Within LDA, GaAl₂P₃ (I4̄m2) is found to have a calculated band gap of 1.5 eV. Within HSE06@PBE, Rb₂ClBr (P4/mmm) is found to have a calculated band gap of 5.2 eV.